Crystal	Case	Method	Remark	Energy relative to 0.75 perovskite SrTiO3 + 0.25 perovskite LaScO3 [meV per formula unit]
La/Sc co-doped SrTiO3 perovskite (2 La replacing Sr and 2 Sc replacing Ti per 8 f.u.)	a single unstressed quasi-random cell	LDA	not checked against measurements	56.2